Calculated properties

crystal	symmetry	theory	remark	ΔHf [eV per atom]
monoclinic silver zinc aluminum telluride (AgZnAlTe₃)	Cm	r2SCAN	-	-0.46
tetragonal SrAlPt₂Sn intermetallic	I4̄m2	optB88-vdW	-	-0.89
trigonal magnesium tin telluride (Mg₂SnTe₃)	P3̄m1	r2SCAN	-	-0.72
rhombohedral gold iridium selenide (AuIrSe₂)	R3̄m	PBEsol	-	-0.16
Sr2TiRuO6	Fm-3m	PBEsol	-	-2.59
trigonal SnGe₅Si₂	P3m1	r2SCAN	-	0.06
cubic nickel gallium phosphide (NiGaP)	F4̄3m	PBEsol	-	-0.36
monoclinic NaAsS₂	C2/c	LDA	-	-0.69
monoclinic CaZrGeO₅	C2/c	r2SCAN	-	-2.98
TaRu4Al3	Pmmm	SevenNet-0 (machine-learned potential)	-	-0.70
rhombohedral copper carbide (Cu₃C)	R3̄c	PBEsol	-	0.61
rhombohedral K₃WO₃F₃	R3	LDA	doubtful: it includes the strain energy of another functional's geometry	-2.80
V4GaGe	P4/mmm	LDA	doubtful: it includes the strain energy of another functional's geometry	-0.29
NiAuTe	F-43m	PET-OMat-S (machine-learned potential)	-	-0.02
trigonal HfTi₂In₃ intermetallic	P3̄m1	PBEsol	-	-0.07
hexagonal hafnium zirconium boride (HfZr₂B₆)	P6/mmm	HSE06	-	-1.10